DFT results

MgZn2As2 (P-3m1) by DFT-r2SCAN => frequency of the strongest IR mode 179 cm^-1, IR intensity of the most intense mode 1028 km/mol, total infrared intensity 2450 km/mol, max. polar LO freq. 273 cm^-1